Formula; Space group; System; Method; Remark; Result
hexagonal Mn4AlC2As; P-6m2, #187; -; r²SCAN; doubtful; minimum optical phonon frequency ω_min at the Γ point (imaginary modes negative) 95.03 cm-1
hexagonal Ti4GaAlN2; P-6m2, #187; -; r2SCAN+rVV10; -; DOS within ~0.4 eV of E_F 0.419 states/eV per atom
β-divanadium pentoxide; -; vanadium-site K (K(V)) (9-fold site), 1 in 8; LDA+U; -; "M_tot per cell 1.961 Bohr magnetons; maximum spin magnetic moment on a single atom 0.888 Bohr magnetons"
orthorhombic NbCo6Al5; Cmmm, #65; (010) surface plane, 6.1 Å film; vdW-DF2; doubtful: it includes the strain energy of another functional's geometry; surface energy γ 1.6 J m⁻²
tetragonal Y2PtAl; P4/mmm, #123; -; LDA (VWN); -; "DOS within ~0.2 eV of E_F 0.417 states/eV per atom; average electron speed at the Fermi level 4.738 10⁵ m/s"
Sc2Pt4AlSi; Amm2; (010) surface, 8.8 Å film; GGA-PBEsol; -; surface energy γ 2.0 J m⁻²
trigonal Al3N2As; P3m1, #156; neutral Al-site vacancy (V(Al)) (site 6 of 6), 36-atom cell; r²SCAN; -; DOS within ~0.4 eV of E_F 0.104 states/eV per atom
monoclinic Sn4SiGe3; Pm, #6; neutral Ge-site vacancy (V(Ge)) (next to 1 Si and 3 Sn), 32-atom cell, from the pure elements; r²SCAN; doubtful: a label or description may not fit the structure that was computed; energy of formation 1.0 eV
tetragonal SrIr2In2; I4/mmm, #139; -; HSE; -; DOS within ~0.4 eV of E_F 0.398 states/eV per atom
Ba3Au2Ge4; C2/m; neutral Ge-on-Au antisite, 27-atom cell; LDA; -; DOS within ~0.4 eV of E_F 0.467 states/eV per atom
Ti4NiZn; P4/mmm; (101) surface, 11.4 Å film; r²SCAN; -; workfunction 3.2 eV
monoclinic MgPbBr4; P2/m, #10; -; rVV10; -; "theoretical largest E_g near the Fermi energy 2.715 eV; theoretical ε(lowest unoccupied) − ε(highest occupied) 2.715 eV"